## rhombohedral Ca₂AuP [R3m, no. 160]
N12 results
remark: doubtful
static k value: 17.3

## orthorhombic Ba₂ScNbO₆ [Amm2, no. 38], (010) plane strained biaxially by -4.5%, remaining dimensions unchanged
DFT (PBEsol) results
remark: doubtful
static k value: 44.1
expt.: unstrained Ba2ScNbO6 (phase not stated): static permittivity = 35.7 (ceramic, microwave)